[r²SCAN+rVV10] NbCd7Sn8Sb8As8 (P1): theoretical density = 5.68 g/cc, decomposition energy ΔE_d (compound minus competing phases) = 99 meV atom⁻¹, energy of cohesion = 2.89 eV/atom, total DOS at the Fermi energy = 0.13 per eV per atom
[r²SCAN+U+rVV10] orthorhombic CrVO4 (Cmcm): net spin moment = 0.00 μB/atom